Calculations on O-covered Y(0001) under a strain of +2% with the mean of r2SCAN and BEEF-vdW yield a O adsorption energy at 1/4 ML of -6.46 eV, a O adsorption energy from 1/4 to 1/2 ML of -6.41 eV and an energy of swapping the top two layers under oxygen of 0.00 eV/atom.
Calculations on O-covered Hf(0001) under a strain of +1% with the mean of r2SCAN and BEEF-vdW yield a O adsorption energy at 1/4 ML of -6.26 eV, a O adsorption energy from 1/4 to 1/2 ML of -6.09 eV, a O adsorption energy from 1/2 to 1 ML of -5.36 eV, a change in work function at 1/4 ML of -0.29 eV, a upright O vibration at 1/4 ML of 439 cm⁻¹ and an energy of swapping the top two layers under oxygen of 0.00 eV/atom.
Calculations on O_ads on Pd(111) covered with one monolayer of Ir (strain = +0.5%) with r2SCAN (our DFT code, four layers) yield a O adsorption energy at 1/4 ML of -2.46 eV and a change in work function at 1/4 ML of 0.10 eV.
With r2SCAN (our DFT code, four layers), we obtain for O-covered Sc(0001) under a strain of +3% a O adsorption energy at 1/4 ML of -6.93 eV.
With r2SCAN (VASP, free layers: 2, k points: 12, layers: 4), we obtain for oxygen on Ir(111) at +1.3% strain a O adsorption energy at 1/4 ML of -1.80 eV and a change in work function at 1/4 ML of 0.13 eV.
With r2SCAN (VASP, four layers), we obtain for O/Rh(1 ML)/Os/Pt(111) (ε = +2%) a O adsorption energy at 1/4 ML of -2.10 eV and a O adsorption energy from 1/4 to 1/2 ML of -1.70 eV.
Calculations on oxygen on a monolayer of V on Mo(110) at -2% strain with the mean of r2SCAN and BEEF-vdW yield a O adsorption energy at 1/4 ML of -5.34 eV, a upright O vibration at 1/4 ML of 479 cm⁻¹ and an energy of swapping the top two layers under oxygen of 0.37 eV/atom.
With the mean of r2SCAN and BEEF-vdW, we obtain for O on a monolayer Os skin over a Rh interlayer on Os(0001) a O adsorption energy at 1/4 ML of -2.67 eV, a O adsorption energy from 1/4 to 1/2 ML of -2.34 eV, a O adsorption energy from 1/2 to 1 ML of -1.63 eV, a change in work function at 1/4 ML of -0.05 eV, a upright O vibration at 1/4 ML of 503 cm⁻¹ and an energy of swapping the top two layers under oxygen of -0.10 eV/atom.
With r2SCAN (our DFT code, four layers), we obtain for oxygen on a monolayer of Re on Ru(0001) a O adsorption energy at 1/4 ML of -3.58 eV.
With BEEF-vdW (VASP, free layers: 3, k points: 12, layers: 6, spin orbit: False), we obtain for O-covered Au(111) under a strain of +2% a O adsorption energy at 1/4 ML of -0.15 eV and a upright O vibration at 1/4 ML of 314 cm⁻¹.
With the mean of r2SCAN and BEEF-vdW, we obtain for O/Re/Pd/Re(0001) at -1% strain a O adsorption energy at 1/4 ML of -3.39 eV, a upright O vibration at 1/4 ML of 515 cm⁻¹ and an energy of swapping the top two layers under oxygen of 0.40 eV/atom.
With r2SCAN (our DFT code, free layers: 2, k points: 12, layers: 4), we obtain for O/Rh(1 ML)/Ru/Os(0001) (ε = +3%) a O adsorption energy at 1/4 ML of -2.24 eV and a change in work function at 1/4 ML of 0.31 eV.